Compound  Space group  Case  Theory  Result
Au2Co2O6Te  C2/m, No. 12  ε_biax = +4.5% in the (010) plane, all other strains zero  HSE06  computed VBM–CBM gap 1.0 eV
CH7P7O4  Pc  -  HISS  computed direct gap E_g,dir 2.641 eV; direction-averaged hole mass m_h (harmonic mean) 1.524 m0
CuV4  Fmmm, No. 69  12 GPa  r2SCAN  cell length a 3.015 Å; b-axis lattice constant 3.826 Å; cell parameter along the c axis 21.03 Å; density ρ 7.317 g/cm^3; average nearest-neighbor distance 2.436 Å; ⟨d_NN⟩ (Cu site, 8-fold coordination) 2.494 Å
Hf2PtTe6  R-3, No. 148  -  rev-vdW-DF2  bulk modulus B 25 GPa